DFT results

At the DFT-r2SCAN level, Sn<sub>6</sub>RhSc<sub>2</sub> (Cmmm, #65) shows an average Bader volume per Sc atom of 13.1 Å³, an average Bader volume per Rh atom of 20.4 Å³ and an average Bader volume per Sn atom of 26.6 Å³.
According to r2SCAN+rVV10, PdGe<sub>3</sub>Te<sub>4</sub> (Imm2, #44) has an average Bader volume per Pd atom of 20.0 Å³, an average Bader volume per Ge atom of 19.2 Å³ and an average Bader volume per Te atom of 29.5 Å³.
According to DFT-r2SCAN, Pt<sub>2</sub>Mn (Cmcm, #63) has an average Bader volume per Mn atom of 10.0 Å³ and an average Bader volume per Pt atom of 17.4 Å³.
At the DFT-r2SCAN level, Zn<sub>2</sub>Au<sub>5</sub>Pd<sub>4</sub> (P2/m, #10) shows an average Bader volume per Pd atom of 15.7 Å³, an average Bader volume per Au atom of 18.4 Å³ and an average Bader volume per Zn atom of 10.8 Å³.
According to DFT-r2SCAN, KBS<sub>2</sub>O<sub>8</sub> (P4/ncc, #130) has an average Bader volume per K atom of 19.1 Å³, an average Bader volume per B atom of 1.1 Å³, an average Bader volume per S atom of 3.6 Å³ and an average Bader volume per O atom of 15.4 Å³.
At the DFT-r2SCAN level, Pd<sub>12</sub>Sr (I4/mmm, #139) shows an average Bader volume per Sr atom of 17.2 Å³ and an average Bader volume per Pd atom of 16.6 Å³.
At the DFT-r2SCAN level, GaTa<sub>2</sub>Zr (Cmcm, #63) shows an average Bader volume per Zr atom of 16.7 Å³, an average Bader volume per Ta atom of 18.0 Å³ and an average Bader volume per Ga atom of 22.3 Å³.
According to DFT-r2SCAN, InRh<sub>2</sub>U<sub>2</sub> (P4/mbm, #127) has an average Bader volume per U atom of 20.6 Å³, an average Bader volume per Rh atom of 20.7 Å³ and an average Bader volume per In atom of 22.7 Å³.
According to DFT-r2SCAN, Sr2HfTaO6 (Fm-3m) has an average Bader volume per Sr atom of 16.9 Å³, an average Bader volume per Hf atom of 9.9 Å³, an average Bader volume per Ta atom of 9.5 Å³ and an average Bader volume per O atom of 13.7 Å³.
At the DFT-r2SCAN level, CuTiGe<sub>2</sub> (P4/nmm, #129) shows an average Bader volume per Ti atom of 10.6 Å³, an average Bader volume per Cu atom of 12.6 Å³ and an average Bader volume per Ge atom of 18.1 Å³.
At the DFT-r2SCAN level, PdMg<sub>5</sub> (P-62m, #189) shows an average Bader volume per Mg atom of 9.0 Å³ and an average Bader volume per Pd atom of 52.2 Å³.
According to r2SCAN+rVV10, MgBa<sub>2</sub>Se<sub>3</sub> (Pnma, #62) has an average Bader volume per Ba atom of 27.9 Å³, an average Bader volume per Mg atom of 6.6 Å³ and an average Bader volume per Se atom of 40.4 Å³.
According to DFT-r2SCAN, Zn<sub>2</sub>TcZr<sub>3</sub> (P4/mmm, #123) has an average Bader volume per Zr atom of 15.6 Å³, an average Bader volume per Tc atom of 22.8 Å³ and an average Bader volume per Zn atom of 19.9 Å³.
According to DFT-r2SCAN, ZnCo<sub>2</sub>C (R3m, #160) has an average Bader volume per Co atom of 9.9 Å³, an average Bader volume per Zn atom of 13.2 Å³ and an average Bader volume per C atom of 7.6 Å³.
At the DFT-r2SCAN level, Co6Zn5Ge (P2/m) shows an average Bader volume per Co atom of 12.1 Å³, an average Bader volume per Zn atom of 11.9 Å³ and an average Bader volume per Ge atom of 14.7 Å³.
At the DFT-r2SCAN level, LaCu3S3 (R-3) shows an average Bader volume per La atom of 20.4 Å³, an average Bader volume per Cu atom of 13.2 Å³ and an average Bader volume per S atom of 23.8 Å³.
At the r2SCAN+rVV10 level, SnBa<sub>4</sub>Te<sub>5</sub> (I4, #79) shows an average Bader volume per Ba atom of 29.6 Å³, an average Bader volume per Sn atom of 30.1 Å³ and an average Bader volume per Te atom of 53.2 Å³.
According to DFT-r2SCAN, Sc2Pd3Au4 (C2/m) has an average Bader volume per Sc atom of 10.1 Å³, an average Bader volume per Pd atom of 17.5 Å³ and an average Bader volume per Au atom of 19.8 Å³.
According to DFT-r2SCAN, In<sub>2</sub>Pt<sub>8</sub>Mg (Immm, #71) has an average Bader volume per Mg atom of 4.9 Å³, an average Bader volume per Pt atom of 18.7 Å³ and an average Bader volume per In atom of 15.0 Å³.
At the DFT-r2SCAN level, ScTiRuRh (P4mm) shows an average Bader volume per Sc atom of 9.9 Å³, an average Bader volume per Ti atom of 9.4 Å³, an average Bader volume per Ru atom of 21.3 Å³ and an average Bader volume per Rh atom of 21.4 Å³.
At the DFT-r2SCAN level, Cr<sub>3</sub>W<sub>2</sub>B<sub>4</sub> (P2<sub>1</sub>/c, #14) shows an average Bader volume per W atom of 12.8 Å³, an average Bader volume per Cr atom of 8.5 Å³ and an average Bader volume per B atom of 8.6 Å³.
At the DFT-r2SCAN level, Cm<sub>2</sub>Tl<sub>3</sub>Pb<sub>3</sub> (Pmmm, #47) shows a mean atomic basin volume of curium from Bader analysis of 23.5 Å³, an average Bader volume per Tl atom of 29.0 Å³ and an average Bader volume per Pb atom of 30.5 Å³.
At the DFT-r2SCAN level, CuRhNiGe (F-43m, #216) shows an average Bader volume per Ni atom of 11.1 Å³, an average Bader volume per Rh atom of 15.3 Å³, an average Bader volume per Cu atom of 10.3 Å³ and an average Bader volume per Ge atom of 12.6 Å³.
According to DFT-r2SCAN, CuMnLaC (P4/nmm, #129) has an average Bader volume per La atom of 21.5 Å³, an average Bader volume per Mn atom of 9.7 Å³, an average Bader volume per Cu atom of 18.0 Å³ and an average Bader volume per C atom of 13.7 Å³.